Calculated properties

Pb2CdS3 (space group Cmcm, no. 63) by hybrid DFT (HSE06) => calculated Eg 1.12 eV